Computed values

With DFT-r2SCAN, we obtain for EuO6Rb3Sb2 (P-3m1, No. 164) a Sb–O nearest-neighbor distance of 1.93 Å, a Eu–O nearest-neighbor distance of 2.33 Å and a Rb–O nearest-neighbor distance of 3.01 Å.
With DFT-r2SCAN, we obtain for Bi2IrRhZr2 (Pm, No. 6) a Rh–Bi nearest-neighbor distance of 2.76 Å, a Zr–Ir nearest-neighbor distance of 2.77 Å, a Zr–Rh nearest-neighbor distance of 2.77 Å and an Ir–Bi nearest-neighbor distance of 2.78 Å.
With DFT-r2SCAN, we obtain for AsF4Rb (P21, No. 4) an As–F nearest-neighbor distance of 1.76 Å and a Rb–F nearest-neighbor distance of 2.88 Å.
Calculations on F6K2LaRb (R3, No. 146) with DFT-r2SCAN yield a La–F nearest-neighbor distance of 2.33 Å, a K–F nearest-neighbor distance of 2.59 Å and a Rb–F nearest-neighbor distance of 2.75 Å.